{"formula": "orthorhombic TaMo4 (010)", "sg": "Fmmm, #69", "case": "film thickness 6.8 Å", "xc": "PBE", "work function [eV]": 4.7}
{"formula": "rutile tungsten dioxide (100)", "case": "film thickness 4.9 Å", "measured": "WO2 (P21/c): work function 4.95 eV", "xc": "LDA", "work function [eV]": 6.5}